| compound | space group | case | theory | remark | result |
|---|---|---|---|---|---|
| reaction Mo(cyclo[CCHCHCHCH])(Cp)* → Mo(Cp)* + cyclo[CCHCHCHCH]* on Mo(110) | - | - | rev-vdW-DF2 | this method missed its lab check | activation barrier from the adsorbed reactant 0.95 eV |
| one V atom on free-standing monolayer 1H-MoS2 with one S vacancy in the upper face | - | at the transition state for passing through | r²SCAN+rVV10 | - | deformation energy of the sheet 5.35 eV |
| trivalent Si center back-bonded to two Si atoms and one O atom near the Si(001)/HfO₂ interface | - | 0.6 Å into the Si from interface 2, the lower (001) face of Si against HfO2, total charge 0, reaction: Si• + NH3 → Si-NH2 + H | HISS | one path at one site in one model; the bonds that change differ from those named; the released atom ends up bonded, not free; not checked against measurements | energy of the transition state relative to the neutral dangling bond alone and NH3 in the gas 0.61 eV; energy of the final state relative to the neutral dangling bond alone and NH3 in the gas -0.07 eV |
| SiH₂Cl₂(ads) on clean Ti(0001) | - | coverage 0.84 per nm², reacted: split into SiH (on Ti), H (on Ti) and 2 × Cl (on Ti), 1 Si-H and 2 Si-Cl bonds opened | r²SCAN+rVV10 | the slab's magnetism is unchecked; the slab's magnetism is probably much exaggerated; some Bader basins are ill defined | net Bader charge on the adsorbate's original atoms -3.37 e |
| Ru (0001), bare | - | reaction Hf(NO3)4 → HfN4O12* (with its ring open) at a full inhibitor layer of butanethiol (bound by BuSH → C4H9S* + ½ H2; 5.7 per nm²), less one molecule per cell,, 1.57 nm² supercell, gas pressure 10 Pa | transition-state theory on optB88-vdW//r²SCAN+rVV10 | not checked against measurements; from a constrained structure, not a true saddle; the adsorbed precursor is ionized, so this holds only at about one per cell; the inhibitors move aside, over an unknown barrier; the top may be a constrained point on the way into the layer; with estimated vibrations | log10 of the net rate per site in s⁻¹, ignoring competing reactions (150 °C) 4.1; log10 of the net rate per site in s⁻¹, ignoring competing reactions (250 °C) 4.0; log10 of the net rate per site in s⁻¹, ignoring competing reactions (350 °C) 3.6 |
| single interstitial Y atom in a-SiO₂ | - | charge state +2, averaged over the lowest-energy site in each cell | r2SCAN | this method missed its lab check; a learned potential made the glass; charge or spin leaves the guest in some cells | distance from Y to its nearest atom 2.05 Å |
| breakdown of CH₃OH already adsorbed on Co/Si-terminated CoSi(100) into CH₃* and OH* | - | - | harmonic transition-state theory on rev-vdW-DF2 | this method missed its lab check on barriers | log10 of the forward rate constant in s⁻¹ (200 °C) -0.2; log10 of the forward rate constant in s⁻¹ (300 °C) 2.3; log10 of the forward rate constant in s⁻¹ (400 °C) 4.0; log10 of the backward rate constant in s⁻¹ (300 °C, per site at unit coverages) -6.8; log10 of the reaction probability per collision from the gas (300 °C) -7.2 |
| amorphous In-Ga-O with In:Ga = 1:5 | - | O atom (bonded to 3 Ga at 1.81 to 2.04 Å), defect-free, melt-quenched sample 2 | r²SCAN with semicore states | such values missed their lab check; a learned potential made the glass | quadrupole coupling C_Q of ¹⁷O 4.82 MHz |
| reaction Ni(EtCp)* → Ni(cyclo[C(CHCH3)CHCHCHCH])* + H* on Al/Ni-terminated NiAl(110) | - | - | harmonic transition-state theory on optB88-vdW//rev-vdW-DF2 | the same calculation in rev-vdW-DF2 missed its lab check on barriers | log10 of the forward rate constant in s⁻¹ (200 °C) 3.3; log10 of the forward rate constant in s⁻¹ (300 °C) 5.0; log10 of the forward rate constant in s⁻¹ (400 °C) 6.2; log10 of the backward rate constant in s⁻¹ (300 °C, per site at unit coverages) 10.0 |
| [AlF₃(OH)]⁻(aq) | - | singlet with a tetrahedral ligand arrangement | B3LYP-D4/C-PCM with no outer waters | - | bond length from Al to F 1.710 Å; bond length from Al to hydroxide 1.741 Å |
| amorphous HfO2 with 6.7 OH per nm² | - | reaction [C6H6N]* + Hf(MeCp)2Me(OMe) → Me* + [C6H6N]Hf(MeCp)2(OMe) (Hf(MeCp)2Me(OMe) = methoxo(methyl)bis(methylcyclopentadienyl)hafnium) at a full inhibitor layer of aniline (bound by aniline + OH* → C6H6N* + H2O; 4.2 per nm²), less one molecule per cell,, 1.19 nm² cell, gas at 10 Pa | transition-state theory on HSE06-D3(BJ)//r²SCAN+rVV10 | not checked against measurements; one patch of a glass that a learned potential made; with estimated vibrations | log10 of the rate constant of the reaction from the adsorbed state in s⁻¹ (250 °C) -12.7 |
| 2H-WS2 | P63/mmc | Ru on W's site | r²SCAN+rVV10 with HSE06 band edges | such peaks were too low in GaN | emission peak if radiative (electron capture at charge +1) 0.91 eV |
| extra O atom at an interstitial site near the amorphous HfO₂/amorphous InGaZnO₄ interface | - | 1.8 Å into the amorphous HfO2 from interface 1, bonded to 3 Hf at charge +2, bonded to 1 Ga + 2 Hf + 1 In at charge -2 | r2SCAN | one site in one model; one charge is only metastable; the defect moves or rebonds away from this site; the same calculation in HSE06 missed its lab check | transition level above valence band of amorphous InGaZnO4 (0/-1) 1.89 eV |
| SiH₄ adsorbed on chlorinated rutile TiO₂(110) with 2.6 terminal and 2.6 bridging Cl per nm² | - | coverage 0.87 per nm², reacted: split into SiH2Cl (with Cl from the surface, on O) and H2 (unbound), 2 Si-H bonds opened and 1 H-H bond formed | RPBE-D3//r²SCAN+rVV10 | not checked against measurements; depends on the slab's thickness; other products may be lower | reactive adsorption energy from the gas (negative if exothermic) -1.47 eV |
| SiGe (F-43m) with Sb on 3.7% of the Si sites (8.7×10²⁰ cm⁻³) | - | ordered alloy, periodic array of neutral dopants, at the undoped r2SCAN lattice, no spin-orbit coupling | HSE06 on r²SCAN geometries | not checked against measurements | Fermi level above the conduction band edge (undoped host with as many electrons in jellium) 0.269 eV |
| rhombohedral PZT 50/50 | R3m | As interstitial | r²SCAN with HSE06 band edges | a lower state may be missing; the host's gap is unsure | transition level above valence band (+1/-1) 2.62 eV; transition level below conduction band (+1/-1) 1.26 eV |
| a free-standing (0001) film of 4 cation layers cut from hexagonal (P-3m1) La2O3 | - | indexed on a 3.9 × 3.9 × 6.1 Å cell, at +2% biaxial strain, bare | r²SCAN+rVV10 | not checked against measurements | surface energy (mean of both faces, relative to the equally strained crystal) 1.05 J/m2; energy relative to the bulk hexagonal (P-3m1) phase without strain 479.2 meV per cation; energy of the equally strained crystal that it was cut from relative to the bulk hexagonal (P-3m1) phase without strain 22.0 meV per cation; magnitude of the difference between its faces' vacuum levels 0.00 eV |
| amorphous SiO₂ with 4.1 OH/nm² | - | reaction O-H* + Hf(NMe2)4 → O-Hf(NMe2)3* + HNMe2 (Hf(NMe2)4 = tetrakis(dimethylamido)hafnium) at a full inhibitor layer of 2,2,6,6-tetramethyl-3,5-heptanedione (enol) (bound by Hthd + OH* → C11H19O2* + H2O; 1.4 per nm²), less one molecule per cell,, 1.45 nm² of surface per supercell | HSE06-D3(BJ)//r²SCAN+rVV10 | not checked against measurements; from a constrained structure, not a true saddle; one patch of a glass that a learned potential made; the slab has a lower form | transition-state energy (relative to the separated reactants) -0.97 eV; activation barrier (from the adsorbed state) 0.19 eV |
| interstitial N at the coincidence interface of RuAl(110) with N-terminated TiN(111) | - | solute coverage 1 atom per 1.64 nm², 13:21 coincidence cell, 11.3° rotation, TiN strained 1.7% and -1.2% | PBEsol | not checked against measurements; an idealized interface, with no sites tried inside the TiN | segregation energy from an interstitial site in bulk RuAl (negative if bound) (most stable site) -0.25 eV |
| amorphous Ga-Zn-O with Ga:Zn = 1:2 | - | Zn atom (neighbours O at 1.94, 1.96, 1.98, 2.11 and 2.44 Å; nearest metal Zn at 2.69 Å; 4.85 Å from the defect) at an O vacancy (charge +1; the missing O was bonded to 1 Ga and 2 Zn; nearest metals Zn at 1.4 Å, Ga at 1.8 Å, Zn at 3.0 Å, Zn at 3.3 Å and Ga at 3.4 Å) | HSE06 on r²SCAN geometries | not checked against measurements; a learned potential made the glass; the isotropic part lacks core polarization; this form is never the stable one in HSE06 | isotropic ⁶⁷Zn hyperfine coupling 12.1 MHz; principal ⁶⁷Zn hyperfine value (smallest in size) 11.2 MHz; principal ⁶⁷Zn hyperfine value (middle in size) 11.4 MHz; principal ⁶⁷Zn hyperfine value (largest in size) 13.6 MHz |
| Ir6 cluster on Cu(100) | - | lowest-lying isomer found, unreacted with the support | PBEsol | the same calculation in r2SCAN+rVV10 missed its lab check; a larger cell may hold a lower, longer shape | binding energy per atom against isolated adatoms (positive if bound) 1.30 eV; energy to detach one atom as an isolated adatom 2.46 eV; energy per atom relative to the bulk metal 1.33 eV; binding energy per atom against free atoms (positive if bound) 7.04 eV; energy to split into adsorbed clusters of 4 and 2 atoms 2.66 eV |
| gaseous TeHCl | - | name: chlorohydridotellurium | r²SCAN-D4//ωB97X-D3(BJ) | not checked against measurements | vertical ionization energy 8.82 eV; adiabatic ionization energy 8.79 eV; vertical electron affinity 0.77 eV; anion vertical detachment energy 2.74 eV |
| neutral O atom interacting with a neutral Ir atom in vacuum | - | lowest state found, impact parameter b = 0, vs. E_cm | scalar-relativistic CCSD(T) | not checked against measurements; lacks spin-orbit coupling, which matters here | distance of closest approach (at 1 eV) 1.339 Å; distance of closest approach (at 3 eV) 1.301 Å; distance of closest approach (at 10 eV) 1.211 Å; distance of closest approach (at 30 eV) 1.071 Å; distance of closest approach (at 100 eV) 0.872 Å |
| the reaction cyclo[CCHCHCHCHCH]* → cyclo[CCCHCHCHCH]* + H* on Ir(111) | - | - | r²SCAN+rVV10//rev-vdW-DF2 | the same calculation in rev-vdW-DF2 missed its lab check | activation barrier from the adsorbed reactant 1.17 eV |
| substrate-free ZrO₂ film 8 cation layers thick, cut parallel to the (1̄01) plane of the monoclinic P21/c crystal | - | surface peroxide formed by adding 1 O to each face of the 35 Å² cell | r²SCAN+rVV10 | not checked against measurements | mean cation Bader charge in cation layer 7 (counted from the face with the higher vacuum level) 2.67 e; mean cation Bader charge in cation layer 8 (counted from the face with the higher vacuum level) 2.61 e |
| amorphous MoO₃ with an OH density of 4.1 nm⁻², as a model of native Mo oxide | - | reaction [C4H9O3P]H* + HfCl4 → [C4H9O3P]HfCl3* + HCl at a full inhibitor layer of butylphosphonic acid (bound by BuPO3H2 + OH* → PC4H10O3* + H2O; 3.4 per nm²), less one molecule per cell,, 1.46 nm² of surface per supercell | HSE06-D3(BJ)//r²SCAN+rVV10 | not checked against measurements; a structure isn't fully relaxed; from a constrained structure, not a true saddle; one patch of a glass that a learned potential made; the reference layer relaxed to a lower form | transition-state energy (relative to the separated reactants) -0.84 eV; activation barrier (from the adsorbed state) 0.35 eV |
| gas-phase insertion pathway from MoOF₄ + SiH₂ to MoO(SiH₂F)F₃ | - | - | ωB97X-D3(BJ) | - | Mo-F distance (broken bond, in the product) 3.48 Å; Mo-F Mayer bond order (broken bond, in the product) 0.00; Mo-Si distance (new bond in the product) 2.53 Å; Mo-Si Mayer bond order (new bond in the product) 0.90; Si-F distance (new bond in the product) 1.60 Å; Si-F Mayer bond order (new bond in the product) 1.10 |
| aqueous-phase conversion of [MoO(OH)₄]⁻ to [MoO(OH)₅]²⁻ that consumes H₂O and liberates H⁺ | - | - | r²SCAN-D4/SMD//B3LYP-D4 with no outer waters and a literature proton hydration energy | the same calculation in ωB97M-V/SMD missed its lab check; the method's mean absolute error on like measurements is 4.0 log units | pKa at 25 °C 23.5 |
| reaction HCl* → Cl* + H* on Si-terminated tetragonal MoSi2(112) precovered with 4.8 Si per nm² | - | slab area 1.24 × 10⁻¹⁴ cm² per cell | r²SCAN+rVV10//rev-vdW-DF2 | the same calculation in rev-vdW-DF2 missed its lab check on clean surfaces' barriers; an adsorbed state may be short-lived | reverse activation barrier from the separately adsorbed products 1.94 eV |
| hexagonal aluminum nitride | P6₃mc | Zn_Al at the (101̄0) IDB* inversion domain boundary, charge state -1 | HSE06 on r²SCAN geometries | not checked against measurements | segregation energy (on the site nearest the fault plane, negative if bound) -0.048 eV |
| amorphous mixed oxide of indium, gallium and zinc in the atomic proportions 2:1:1 | - | O atom (bonded to 1 In and 2 Ga; 3.88 Å from the defect) at interstitial H (charge -1; as H on metal; nearest metals In at 1.8 Å, In at 1.9 Å, Ga at 2.8 Å, In at 3.4 Å and Ga at 3.5 Å) | r2SCAN | such values missed their lab check; a learned potential made the glass; usually not the lowest form at this charge | quadrupole coupling C_Q of ¹⁷O 4.43 MHz; field-gradient asymmetry η 0.43 |
| formation of [Ir(SiH₂Cl)(acac)Cl] from [Ir(acac)] and SiH₂Cl₂ by gas-phase oxidative addition | - | acac: acetylacetonate | ωB97X-D3(BJ) | - | reaction entropy at 298 K and 1 bar -161.6 J/(mol K); zero-point contribution to the reaction enthalpy 1.8 kJ/mol |